| Crystal | System | Functional | Remark | Φ_coated − Φ_uncoated (step in E_vac at zero band bending) [eV] |
|---|---|---|---|---|
| bare tetragonal SrTiO3(001), SrO-ended | ordered monolayer of the carboxylic acid C11H5F17O2 (R-COOH → RCOO* + H*, R = 1H,1H,2H,2H-perfluorodecyl, H* on a surface anion), packing density 1.65 molecules/nm², 1 per supercell | BEEF-vdW on rev-vdW-DF2 geometries | this kind of calculation missed its lab check; such changes were mostly too negative | 1.26 |